amorphous InGaZnO4 (cooled at 270 K/ps), In atom (bonded to 6 O; 2.68 Å from the defect) at an O vacancy holding one H (charge +1; as H on metal; the missing O was bonded to 2 In and 2 Zn; nearest metals Zn at 1.8 Å, Zn at 1.8 Å, In at 2.6 Å, In at 2.7 Å and Ga at 2.8 Å) / r2SCAN meta-GGA (remark: such values missed their lab check, which had only other elements; a learned potential made the glass) / ¹¹⁵In NMR quadrupolar coupling parameter C_Q 329 MHz / asymmetry parameter of the nuclear quadrupole interaction 0.67